Simulation summary

H2O(ad) → OH(ad) + H(ad) on EtCp/Ir(111) (EtCp precoverage 1.9 × 10¹⁴ cm⁻²), lateral cell area: 1.61 nm² by harmonic transition-state theory on optB88-vdW//rev-vdW-DF2 (remark: the same calculation in rev-vdW-DF2 missed its lab check on clean surfaces' barriers) => log10(kf/s⁻¹) at 200 °C 4.6, log10(kf/s⁻¹) at 300 °C 5.7, log10(kf/s⁻¹) at 400 °C 6.5, common logarithm of the rate constant of the back reaction in s⁻¹ per site, at 300 °C and unit coverages 8.5, log10 of the probability of reaction per impinging gas molecule at 300 °C, provided the layer does not block it -4.2
reaction Ru(dmbd)(CO)3* + O* → Ru(CH3C(CH2)C(CH2)CH2)(CO)3* + OH* on Ru(10-15) precovered with 5.9 O per nm², 1.69 nm² cell, dmbd: 2,3-dimethylbutadiene by harmonic transition-state theory on rev-vdW-DF2 (remark: this method missed its lab check on clean surfaces' barriers; the search may have missed a lower arrangement of the layer; may be too fast, as any rise to the separated fragments isn't counted) => log10 of the site-normalized forward rate constant in s⁻¹ at unit coverages, 200 °C -2.1, log10 of the site-normalized forward rate constant in s⁻¹ at unit coverages, 300 °C 0.5, log10 of the site-normalized forward rate constant in s⁻¹ at unit coverages, 400 °C 2.3
the reaction Rh(EtCp)(chd)* → Rh(chd)* + (EtCp)* on Rh(211) precovered with 7.3 CO per nm², 1.78 nm² cell, chd: 1,3-cyclohexadiene by harmonic transition-state theory on r2SCAN+rVV10//rev-vdW-DF2 (remark: the same calculation in rev-vdW-DF2 missed its lab check on clean surfaces' barriers; the barrier may be far too high, as the path may not begin at the reactant's lowest pose; a lower path may have been missed; the slab's lower magnetic state isn't used; may be too fast, as any rise to the separated fragments isn't counted) => log10(kf/s⁻¹) at 200 °C -2.7, log10(kf/s⁻¹) at 300 °C -0.2, log10(kf/s⁻¹) at 400 °C 1.6, log10 of the probability of reaction per impinging gas molecule at 300 °C, provided the layer does not block it 0.0
reaction MoH2Cp2* → MoH2(cyclo[CCHCHCHCH])(Cp)* + H* on Mo(110) precovered with 1.7 (Cp) per nm², lateral cell area: 1.75 nm² by harmonic transition-state theory on r2SCAN+rVV10//rev-vdW-DF2 (remark: the same calculation in rev-vdW-DF2 missed its lab check on clean surfaces' barriers; an adsorbate's ring lies on the surface, and has nearly left its metal; may be too fast, as any rise to the separated fragments isn't counted) => log10(kf/s⁻¹) at 200 °C 3.7, log10(kf/s⁻¹) at 300 °C 5.3, log10(kf/s⁻¹) at 400 °C 6.5